* gaseous SiH(CF3), name: hydrido(trifluoromethyl)silicon: ωB97M-V//ωB97X-D3(BJ) ground-state 2S + 1 value 1
* gaseous La(OMe), name: methoxolanthanum: ωB97M-V//ωB97X-D3(BJ) ground-state 2S + 1 value 1
* gaseous TaF2(OH)⁻, anion of: difluoro(hydroxo)tantalum: ωB97M-V//ωB97X-D3(BJ) ground-state 2S + 1 value 2
* gaseous NbOF2⁺, cation of: difluorooxoniobium: ωB97M-V//ωB97X-D3(BJ) ground-state 2S + 1 value 1
* gaseous ReH3⁻, anion of: rhenium trihydride: ωB97M-V//ωB97X-D3(BJ) (remark: the ion may have a lower form) ground-state 2S + 1 value 4
* gaseous WOCl2⁻, anion of: dichlorooxotungsten: ωB97M-V//ωB97X-D3(BJ) ground-state 2S + 1 value 2
* gaseous Mo(iPrCp)H2⁺, rearranged, cation of: dihydrido(isopropylcyclopentadienyl)molybdenum: ωB97M-V//ωB97X-D3(BJ) ground-state 2S + 1 value 3
* gaseous CuFCl⁺, cation of: chlorofluorocopper: ωB97M-V//ωB97X-D3(BJ) (remark: a ground state's spin is unsure) ground-state 2S + 1 value 3
* gaseous Ir(thd)(CO)⁺, cation of: carbonyl(2,2,6,6-tetramethyl-3,5-heptanedionato)iridium: ωB97M-V//ωB97X-D3(BJ) ground-state 2S + 1 value 2
* gaseous Rh(NH2)(OAc)2⁻, rearranged, anion of: bis(acetato)(amido)rhodium: ωB97M-V//ωB97X-D3(BJ) ground-state 2S + 1 value 2
* gaseous MoO2(acac)⁻, anion of: (acetylacetonato)dioxomolybdenum: ωB97M-V//ωB97X-D3(BJ) (remark: a ground state's spin is unsure) ground-state 2S + 1 value 3
* gaseous InBr2: ωB97M-V//PBE0-D3(BJ) spin multiplicity of the lowest-energy spin state 2
* gaseous VCl3(NHMe)⁺, cation of: trichloro(methylamido)vanadium: ωB97M-V//ωB97X-D3(BJ) (remark: the ion is at best metastable) ground-state 2S + 1 value 1
* gaseous Cr(acac), name: (acetylacetonato)chromium: ωB97M-V//ωB97X-D3(BJ) ground-state 2S + 1 value 6
* gaseous Re(OH)3⁺, cation of: trihydroxorhenium: ωB97M-V//ωB97X-D3(BJ) (remark: a ground state's spin is unsure) ground-state 2S + 1 value 4
* gaseous WCl3, name: tungsten trichloride: ωB97M-V//ωB97X-D3(BJ) ground-state 2S + 1 value 4
* gaseous WCl5(CO): ωB97M-V//PBE0-D3(BJ) spin multiplicity of the lowest-energy spin state 2
* gaseous MoOCl(OEt), name: chloro(ethoxo)oxomolybdenum: ωB97M-V//ωB97X-D3(BJ) ground-state 2S + 1 value 3
* gaseous NbH⁺, cation of: niobium monohydride: ωB97M-V//ωB97X-D3(BJ) ground-state 2S + 1 value 4
* gaseous GeMeF, name: fluoro(methyl)germanium: ωB97M-V//ωB97X-D3(BJ) ground-state 2S + 1 value 1
* gaseous MnOF2, name: difluorooxomanganese: ωB97M-V//ωB97X-D3(BJ) ground-state 2S + 1 value 4
* gaseous CoCp(vtms)(CO), vtms: vinyltrimethylsilane: ωB97M-V//PBE0-D3(BJ) spin multiplicity of the lowest-energy spin state 1
* gaseous PdMe2⁻, anion of: dimethylpalladium: ωB97M-V//ωB97X-D3(BJ) ground-state 2S + 1 value 2
* gaseous CrCl2⁺, cation of: chromium dichloride: ωB97M-V//ωB97X-D3(BJ) ground-state 2S + 1 value 4
* gaseous MoCl5(AsH3)⁻, anion of: (arsine)pentachloromolybdenum: ωB97M-V//ωB97X-D3(BJ) ground-state 2S + 1 value 3
* gaseous LuI⁻, anion of: lutetium monoiodide: ωB97M-V//ωB97X-D3(BJ) (remark: more diffuse functions might bind the anion more) ground-state 2S + 1 value 2
* gaseous W(O)Me2, name: dimethyloxotungsten: ωB97M-V//ωB97X-D3(BJ) (remark: a ground state's spin is unsure) ground-state 2S + 1 value 3
* gaseous RuCpH(CO)2: ωB97M-V//PBE0-D3(BJ) spin multiplicity of the lowest-energy spin state 1
* gaseous TiOCl⁻, anion of: chlorooxotitanium: ωB97M-V//ωB97X-D3(BJ) ground-state 2S + 1 value 3
* gaseous InCl(OiPr)⁺, cation of: chloro(isopropoxo)indium: ωB97M-V//ωB97X-D3(BJ) (remark: the ion is at best metastable) ground-state 2S + 1 value 1
* gaseous WBr2⁺, cation of: tungsten dibromide: ωB97M-V//ωB97X-D3(BJ) ground-state 2S + 1 value 4
* gaseous CoCl2(AsH3)⁻, anion of: (arsine)dichlorocobalt: ωB97M-V//ωB97X-D3(BJ) ground-state 2S + 1 value 3